Simulation summary

CeMgRu2B8 [No. 38]; DFT-r2SCAN; cell volume per atom: 10 Å3/atom
La3Au3Sb4 [I-43d]; TASK; calculated min. direct gap minus Eg (TASK mGGA): 0.07 eV
NaSrTaS4 [No. 82]; r2SCANh; cell volume per atom: 27 Å3/atom
Tl5Mo6Te9 [No. 6]; DFT-r2SCAN; net magnetic moment μ: 0.0 Bohr magnetons per atom